Computed values

When gallium niobate (GaNbO₄) in P-4m2 is calculated with PBEsol, the density is 6.181 g/cm³, the mean nearest-neighbor separation is 1.925 Å, the a is 3.407 Å, the unit-cell edge length c is 5.246 Å and the average nearest-neighbor distance at the 4-coordinate Ga site is 1.944 Å.
When PdCoNi₆ in R-3m is calculated with PBEsol, the density is 9.683 g/cm³, the mean nearest-neighbor separation is 2.373 Å, the a is 3.969 Å, the unit-cell edge length c is 19.52 Å and the average nearest-neighbor distance at the 8-coordinate Pd site is 2.479 Å.